Calculated properties

Q: What does HSE06 ΔSCF on r²SCAN+rVV10 geometries give for a surface Zn atom (bonded to 3 O, and to N of the adsorbate; 1.6 Å below the adsorbate-free surface's top heavy atom) beside reacted Ti(NMe2)4 (split into C6H18N3Ti (on O and Zn) and C2H6N (on Ga)) on bare amorphous InGaZnO4 (coverage 0.86 per nm²) (remark: its lab check passed, but had no case like this; one small patch, and a learned potential made the glass; other products may be lower)?
A: The core-level Zn 2p3/2 binding-energy shift (relative to the substrate's own line) is -0.06 eV.